Calculated properties

With ωB97M-V/SMD//B3LYP-D4, we obtain for the wet-etch step in which HF in water breaks the In-As bond of the InAs cluster model In(OH)2(H2O)-AsH2 (1 M etchant, 2 extra explicit solvent waters, competing path to the lowest found, bond from metal to incoming group forms first) (remark: this method missed its lab check; rough, as a constrained structure stands in for a saddle; the metal has fewer neighbors than in many solids, so may react far more easily than its film; the metal may hold too few waters; ωB97M-V's barriers on metals are below measured ones) a largest free energy barrier at 25 °C measured from the reactants or any preceding minimum of 103.2 kJ mol⁻¹. With PBE0-D3(BJ)/SMD//B3LYP-D4, we obtain for Si–O bond scission in aqueous Si(OSiH3)3-OH, a molecular model of SiO2, by H2O with the aid of HF (associative pathway, 3 additional explicit waters, etchant concentration 1 mol/L) (remark: this method missed its lab check) a largest free energy barrier at 25 °C measured from the reactants or any preceding minimum of 82.7 kJ mol⁻¹ and a base-10 logarithm of the per-bond Eyring rate in s⁻¹ at 25 °C and an etchant concentration of 1 mol L⁻¹ of -1.7. With ωB97M-V/C-PCM//B3LYP-D4, we obtain for Si–N bond cleavage in water of the SiON model cluster Si(OSiH3)3–NHSiH3 by OH⁻ accompanied by N(CH3)4⁺ (microsolvated by 3 additional H2O, c(preassociated etchant) = 1 mol/L, associative path) (remark: this method missed its lab check; ωB97M-V's Si-N barriers are far below those from measured etch rates) a largest free energy barrier at 25 °C measured from the reactants or any preceding minimum of 51.3 kJ mol⁻¹ and a base-10 logarithm of the per-bond Eyring rate in s⁻¹ at 25 °C and a pre-associated etchant concentration of 1 mol L⁻¹ of 3.8. With PBE0-D3(BJ)/SMD//B3LYP-D4, we obtain for the cleavage of the Ge–Ge bond in the Ge cluster model Ge(GeH3)(OH)2-GeH3 by aqueous OH⁻ (associative pathway, 4 additional explicit waters, etchant concentration 1 mol/L) (remark: this method missed its lab check; ωB97M-V's barriers for Ge and SiGe are far above those from measured etch rates) a largest free energy barrier at 25 °C measured from the reactants or any preceding minimum of 67.0 kJ mol⁻¹ and a base-10 logarithm of the per-bond Eyring rate in s⁻¹ at 25 °C and an etchant concentration of 1 mol L⁻¹ of 1.1. Calculations on the reaction of H3O⁺(aq) with the TiO2 model cluster Ti(OH)3-OTi(OH)3 that hydrolyzes the Ti–O bond (4 additional explicit water molecules, 1 M etchant, hydrolysis) with ωB97M-V/SMD//B3LYP-D4 (remark: this method missed its lab check; the metal has fewer neighbors than in many solids, so may react far more easily than its film; the metal may hold too few waters; ωB97M-V's barriers on metals are below measured ones; forms with a further bridge, which can be much lower, were left out) yield a largest free energy barrier at 25 °C measured from the reactants or any preceding minimum of 51.0 kJ mol⁻¹ and a base-10 logarithm of the per-bond Eyring rate in s⁻¹ at 25 °C and an etchant concentration of 1 mol L⁻¹ of 3.9. With ωB97M-V/SMD//B3LYP-D4, we obtain for the H3PO4-assisted Si(OH)3-NHSi(NH2)3 + H2O reaction (aqueous Si–N cleavage, silicon nitride cluster model) (associative pathway, 3 additional explicit waters, etchant concentration 1 mol/L) (remark: this method missed its lab check; ωB97M-V's Si-N barriers are far below those from measured etch rates) a largest free energy barrier at 25 °C measured from the reactants or any preceding minimum of 65.7 kJ mol⁻¹, a base-10 logarithm of the per-bond Eyring rate in s⁻¹ at 25 °C and an etchant concentration of 1 mol L⁻¹ of 1.3 and a log_10 of the per-bond second-order Eyring rate constant (M⁻¹ s⁻¹) at 25 °C in the dilute limit of 5.5. With ωB97M-V/SMD//B3LYP-D4, we obtain for the aqueous cleavage of the Si-N bond of Si(OPO(OH)2)(OH)2-NHSiH3 (a cluster model of nitride in phosphoric acid) by two HF (microsolvated by 3 additional H2O, c(preassociated etchant) = 1 mol/L, associative path) (remark: this method missed its lab check; ωB97M-V's Si-N barriers are far below those from measured etch rates) a largest free energy barrier at 25 °C measured from the reactants or any preceding minimum of 29.3 kJ mol⁻¹ and a base-10 logarithm of the per-bond Eyring rate in s⁻¹ at 25 °C and a pre-associated etchant concentration of 1 mol L⁻¹ of 7.7. Calculations on the gallium silicate model compound SiF3-OGa(OH)2(H2O) undergoing H3PO4-facilitated Si–O hydrolysis in water (associative pathway, 3 additional explicit waters, etchant concentration 1 mol/L) with PBE0-D3(BJ)/SMD//B3LYP-D4 (remark: this method missed its lab check; the vibrations don't confirm a saddle; the metal has fewer neighbors than in many solids, so may react far more easily than its film; the metal may hold too few waters; forms with a further bridge, which can be much lower, were left out) yield a free energy of activation ΔG_act (25 °C, max. rise from reactants or any prior minimum, even off-path) of 44.6 kJ mol⁻¹ and a base-10 logarithm of the per-bond Eyring rate in s⁻¹ at 25 °C and an etchant concentration of 1 mol L⁻¹ of 5.0. With PBE0-D3(BJ)/SMD//B3LYP-D4, we obtain for the H3PO4-assisted hydrolysis of the Si–Si bond in the silicon cluster model SiH(OH)2-SiH3 in aqueous solution (3 more waters included explicitly, 1 mol dm⁻³ etchant, proceeds directly with no adduct) (remark: this method missed its lab check) a largest free energy barrier at 25 °C measured from the reactants or any preceding minimum of 96.7 kJ mol⁻¹ and a base-10 logarithm of the per-bond Eyring rate in s⁻¹ at 25 °C and an etchant concentration of 1 mol L⁻¹ of -4.1. With DLPNO-CCSD(T)/CBS//B3LYP-D4 plus ωB97M-V/SMD solvation, we obtain for low-k OSG Si-C scission by 2 HF (aqueous, cluster model Si(OH)2F-CH3) (3 more H2O in the explicit shell, preassociated etchant at 1 mol/L, a further (second) alternative to the lowest route, associative) (remark: this method missed its lab check) a largest free energy barrier at 25 °C measured from the reactants or any preceding minimum of 162.1 kJ mol⁻¹. With PBE0-D3(BJ)/SMD//B3LYP-D4, we obtain for the aqueous cleavage of the Si-O bond of Si(OH)3-OSi(CH3)3 (a cluster model of a silylated oxide or low-k film) by water (helped by H3PO4) (3 further explicit waters, etchant at 1 mol/L, an alternative to the lowest path found, associative path) (remark: this method missed its lab check; a structure keeps a stray imaginary mode; the vibrations don't confirm a saddle) a largest free energy barrier at 25 °C measured from the reactants or any preceding minimum of 84.1 kJ mol⁻¹. Calculations on the acid hydrolysis reaction of SiF3-OSn(OH)3 with H3O⁺ (aqueous Si–O cleavage, Sn silicate cluster model) (associative pathway, 3 additional explicit waters, etchant concentration 1 mol/L) with PBE0-D3(BJ)/SMD//B3LYP-D4 (remark: this method missed its lab check; a structure keeps a stray imaginary mode; the metal has fewer neighbors than in many solids, so may react far more easily than its film; the metal may hold too few waters; forms with a further bridge, which can be much lower, were left out) yield a largest free energy barrier at 25 °C measured from the reactants or any preceding minimum of 40.3 kJ mol⁻¹ and a base-10 logarithm of the per-bond Eyring rate in s⁻¹ at 25 °C and an etchant concentration of 1 mol L⁻¹ of 5.7. With ωB97M-V/C-PCM//B3LYP-D4, we obtain for the aqueous cleavage of the Si-N bond of Si(OH)3-NHSi(OH)3 (a cluster model of silicon nitride) by HO2⁻ (keeping its O-O bond) (3 further explicit waters, etchant at 1 mol/L, associative path) (remark: this method missed its lab check; ωB97M-V's Si-N barriers are far below those from measured etch rates) a largest free energy barrier at 25 °C measured from the reactants or any preceding minimum of 52.8 kJ mol⁻¹ and a base-10 logarithm of the per-bond Eyring rate in s⁻¹ at 25 °C and an etchant concentration of 1 mol L⁻¹ of 3.5. With ωB97M-V/SMD//B3LYP-D4, we obtain for the aqueous oxidation of the Ge-Ge bond of Ge(OH)2F-GeH3 (a cluster model of germanium) by peracetic acid (3 further explicit waters, etchant at 1 mol/L, a second alternative to the lowest path found, multistep oxidation) (remark: this method missed its lab check; probably too high, as this functional overestimates saddles with a long O-O bond; ωB97M-V's barriers for Ge and SiGe are far above those from measured etch rates) a largest free energy barrier at 25 °C measured from the reactants or any preceding minimum of 114.8 kJ mol⁻¹. With r2SCAN-D4/SMD//B3LYP-D4, we obtain for the aqueous cleavage of the Si-O bond of Si(OH)F2-OH by HF2⁻ with NH4⁺ (3 further explicit waters, etchant at 1 mol/L, its parts already together, associative path) (remark: this method missed its lab check) a largest free energy barrier at 25 °C measured from the reactants or any preceding minimum of 35.5 kJ mol⁻¹ and a base-10 logarithm of the per-bond Eyring rate in s⁻¹ at 25 °C and a pre-associated etchant concentration of 1 mol L⁻¹ of 6.6. With ωB97M-V/SMD//B3LYP-D4, we obtain for the aqueous oxidation of the Ge-H bond of GeH2(GeH3)-H (a cluster model of germanium) by H2SO5 (3 further explicit waters, etchant at 1 mol/L, its parts already together, one-step oxidation) (remark: this method missed its lab check; B3LYP-D4 and ωB97M-V disagree, so the saddle may be misplaced; probably too high, as this functional overestimates saddles with a long O-O bond; ωB97M-V's barriers for Ge and SiGe are far above those from measured etch rates) a largest free energy barrier at 25 °C measured from the reactants or any preceding minimum of 125.2 kJ mol⁻¹ and a base-10 logarithm of the per-bond Eyring rate in s⁻¹ at 25 °C and a pre-associated etchant concentration of 1 mol L⁻¹ of -9.1. Calculations on the aqueous cleavage of the Sc-O bond of Sc(OH)F(H2O)-OSc(OH)2(H2O) (a cluster model of Sc2O3) by HF (3 further explicit waters, etchant at 1 mol/L, a path on which the metal first binds the new group) with ωB97M-V/C-PCM//B3LYP-D4 (remark: this method missed its lab check; the metal has fewer neighbors than in many solids, so may react far more easily than its film; the metal may hold too few waters; ωB97M-V's barriers on metals are below measured ones; forms with a further bridge, which can be much lower, were left out) yield a largest free energy barrier at 25 °C measured from the reactants or any preceding minimum of 53.4 kJ mol⁻¹ and a base-10 logarithm of the per-bond Eyring rate in s⁻¹ at 25 °C and an etchant concentration of 1 mol L⁻¹ of 3.4. With ωB97M-V/SMD//B3LYP-D4, we obtain for aqueous etching of the Si-P bond in a Si(OH)3-PH2 cluster modelling P-doped silicon by anionic OH⁻ (associative pathway, 3 additional explicit waters, etchant concentration 1 mol/L) (remark: this method missed its lab check) a largest free energy barrier at 25 °C measured from the reactants or any preceding minimum of 52.2 kJ mol⁻¹, a base-10 logarithm of the per-bond Eyring rate in s⁻¹ at 25 °C and an etchant concentration of 1 mol L⁻¹ of 3.6 and a log_10 of the per-bond second-order Eyring rate constant (M⁻¹ s⁻¹) at 25 °C in the dilute limit of 5.9. With ωB97M-V/SMD//B3LYP-D4, we obtain for the aqueous oxidation of the Si-Ge bond of Si(OH)2F-GeH3 (a cluster model of SiGe) by H2O2 (3 further explicit waters, etchant at 1 mol/L, multistep oxidation) (remark: this method missed its lab check; ωB97M-V's barriers for Ge and SiGe are far above those from measured etch rates) a largest free energy barrier at 25 °C measured from the reactants or any preceding minimum of 85.2 kJ mol⁻¹, a base-10 logarithm of the per-bond Eyring rate in s⁻¹ at 25 °C and an etchant concentration of 1 mol L⁻¹ of -2.1 and a log_10 of the per-bond second-order Eyring rate constant (M⁻¹ s⁻¹) at 25 °C in the dilute limit of -2.1. Calculations on the aqueous cleavage of the W-O bond of WO2(OH)-OWO2OH (a cluster model of WO3) by HBr (3 further explicit waters, etchant at 1 mol/L, its parts already together, a path on which the metal first binds the new group) with ωB97M-V/C-PCM//B3LYP-D4 (remark: this method missed its lab check; the metal has fewer neighbors than in many solids, so may react far more easily than its film; the metal may hold too few waters; ωB97M-V's barriers on metals are below measured ones; forms with a further bridge, which can be much lower, were left out) yield a largest free energy barrier at 25 °C measured from the reactants or any preceding minimum of 64.8 kJ mol⁻¹ and a base-10 logarithm of the per-bond Eyring rate in s⁻¹ at 25 °C and a pre-associated etchant concentration of 1 mol L⁻¹ of 1.4. Calculations on hydrolytic Nb–N bond scission by H2O in aqueous solution (oxidised niobium nitride surface modelled as a NbO(OH)2-NHNbO(OH)2 cluster) (hydrolytic cleavage in neat water with 3 additional explicit waters) with ωB97M-V/SMD//B3LYP-D4 (remark: this method missed its lab check; the metal has fewer neighbors than in many solids, so may react far more easily than its film; the metal may hold too few waters; ωB97M-V's barriers on metals are below measured ones; forms with a further bridge, which can be much lower, were left out) yield a largest free energy barrier at 25 °C measured from the reactants or any preceding minimum of 28.0 kJ mol⁻¹ and a log10(k_Eyring/s⁻¹) per bond at 25 °C in pure water of 7.9. Calculations on the wet-etch step in which HF in water breaks the Zr-O bond of the ZrO2 cluster model Zr(OH)3-OZr(OH)3 (6 additional explicit water molecules, 1 M etchant, pathway in which the metal first binds the incoming group) with ωB97M-V/C-PCM//B3LYP-D4 (remark: this method missed its lab check; the vibrations don't confirm a saddle; the metal has fewer neighbors than in many solids, so may react far more easily than its film; the metal may hold too few waters; ωB97M-V's barriers on metals are below measured ones; forms with a further bridge, which can be much lower, were left out) yield a largest free energy barrier at 25 °C measured from the reactants or any preceding minimum of 66.6 kJ mol⁻¹ and a base-10 logarithm of the per-bond Eyring rate in s⁻¹ at 25 °C and an etchant concentration of 1 mol L⁻¹ of 1.1. Calculations on the aqueous oxidation of the Ge-Ge bond of GeH2(GeH3)-GeH3 (a cluster model of germanium) by H2O2 (3 further explicit waters, etchant at 1 mol/L, one-step oxidation) with r2SCAN-D4/SMD//B3LYP-D4 (remark: this method missed its lab check; another saddle is lower in this method; ωB97M-V's barriers for Ge and SiGe are far above those from measured etch rates) yield a largest free energy barrier at 25 °C measured from the reactants or any preceding minimum of 140.0 kJ mol⁻¹ and a base-10 logarithm of the per-bond Eyring rate in s⁻¹ at 25 °C and an etchant concentration of 1 mol L⁻¹ of -11.7. Calculations on the aqueous cleavage of the Ge-Si bond of Ge(OH)-Si at a corner of a ten-atom cage cut from silicon and capped with H, as on a (111) face, with Si elsewhere (a cluster model of SiGe) by HF (3 further explicit waters, etchant at 1 mol/L, an alternative to the lowest path found, direct path with no adduct) with r2SCAN-D4/SMD//B3LYP-D4 (remark: this method missed its lab check; rough, as a constrained structure stands in for a saddle; ωB97M-V's barriers for Ge and SiGe are far above those from measured etch rates) yield a largest free energy barrier at 25 °C measured from the reactants or any preceding minimum of 148.5 kJ mol⁻¹. Calculations on the SiF3-Si(SiH3)(GeH3)2 SiGe cluster model with its Si-Si bond oxidized by peroxyacetic acid in aqueous solution (reactants plus 3 explicit H2O, etchant conc. 1 M, multistep oxidative route) with LC-ωPBE-D3(BJ)/SMD//B3LYP-D4 (remark: this method missed its lab check) yield a largest free energy barrier at 25 °C measured from the reactants or any preceding minimum of 57.4 kJ mol⁻¹ and a base-10 logarithm of the per-bond Eyring rate in s⁻¹ at 25 °C and an etchant concentration of 1 mol L⁻¹ of 2.7. With LC-ωPBE-D3(BJ)/SMD//B3LYP-D4, we obtain for the aqueous cleavage of the Si-C bond of SiF3-CH=CH2 (a cluster model of a low-k film, as made or after a plasma) by acid hydrolysis with H3O⁺ (3 further explicit waters, etchant at 1 mol/L, associative path) (remark: this method missed its lab check; probably too high, as the hydronium must stay beside the bond) a largest free energy barrier at 25 °C measured from the reactants or any preceding minimum of 146.9 kJ mol⁻¹ and a base-10 logarithm of the per-bond Eyring rate in s⁻¹ at 25 °C and an etchant concentration of 1 mol L⁻¹ of -12.9. With ωB97M-V/C-PCM//B3LYP-D4, we obtain for the aqueous Sn(OH)-OSnOH + H2O2 reaction (Sn–O cleaved, etchant O–O bond preserved, SnO cluster model) (3 additional explicit water molecules, 1 M etchant, pathway in which the metal first binds the incoming group) (remark: this method missed its lab check; the metal has fewer neighbors than in many solids, so may react far more easily than its film; the metal may hold too few waters; ωB97M-V's barriers on metals are below measured ones; forms with a further bridge, which can be much lower, were left out) a largest free energy barrier at 25 °C measured from the reactants or any preceding minimum of 37.5 kJ mol⁻¹ and a base-10 logarithm of the per-bond Eyring rate in s⁻¹ at 25 °C and an etchant concentration of 1 mol L⁻¹ of 6.2. With r2SCAN-D4/SMD//B3LYP-D4, we obtain for the Si-N cleavage reaction in the SiN_x wet etch by aqueous H3PO4 (model cluster Si(NH2)3-NH2) (no explicit water beyond the model, etchant concentration 1 mol·L⁻¹, secondary associative path (not the lowest found)) (remark: this method missed its lab check; ωB97M-V's Si-N barriers are far below those from measured etch rates) a largest free energy barrier at 25 °C measured from the reactants or any preceding minimum of 37.4 kJ mol⁻¹. With r2SCAN-D4/SMD//B3LYP-D4, we obtain for cleavage of the Si-Si linkage in the Si cluster model SiH3-SiH3 by H2O in aqueous solution (in neat water with 6 additional explicit waters, associative route) (remark: this method missed its lab check) a largest free energy barrier at 25 °C measured from the reactants or any preceding minimum of 113.6 kJ mol⁻¹ and a log10(k_Eyring/s⁻¹) per bond at 25 °C in pure water of -7.1. With r2SCAN-D4/SMD//B3LYP-D4, we obtain for the aqueous oxidation of the Si-Ge bond of Si(GeH3)3-GeH3 (a cluster model of SiGe) by H2SO5 (3 further explicit waters, etchant at 1 mol/L, its parts already together, one-step oxidation) (remark: this method missed its lab check; ωB97M-V's barriers for Ge and SiGe are far above those from measured etch rates) a largest free energy barrier at 25 °C measured from the reactants or any preceding minimum of 85.8 kJ mol⁻¹ and a base-10 logarithm of the per-bond Eyring rate in s⁻¹ at 25 °C and a pre-associated etchant concentration of 1 mol L⁻¹ of -2.2. Calculations on HF2⁻ attack, with NH4⁺ present, on the Si-O bond of the BSG cluster Si(OH)3-OB(OH)2 in water (microsolvated by 3 additional H2O, c(preassociated etchant) = 1 mol/L, associative path) with PBE0-D3(BJ)/SMD//B3LYP-D4 (remark: this method missed its lab check) yield a largest free energy barrier at 25 °C measured from the reactants or any preceding minimum of 40.3 kJ mol⁻¹ and a base-10 logarithm of the per-bond Eyring rate in s⁻¹ at 25 °C and a pre-associated etchant concentration of 1 mol L⁻¹ of 5.7. With PBE0-D3(BJ)/SMD//B3LYP-D4, we obtain for hydrolysis of the In–N bond in the InN cluster model In(OH)F(H2O)-NHIn(OH)2(H2O) by H2O in aqueous solution (hydrolytic cleavage in neat water with 3 additional explicit waters) (remark: this method missed its lab check; the metal has fewer neighbors than in many solids, so may react far more easily than its film; the metal may hold too few waters; ωB97M-V's barriers on metals are below measured ones; forms with a further bridge, which can be much lower, were left out) a largest free energy barrier at 25 °C measured from the reactants or any preceding minimum of 57.2 kJ mol⁻¹ and a log10(k_Eyring/s⁻¹) per bond at 25 °C in pure water of 2.8.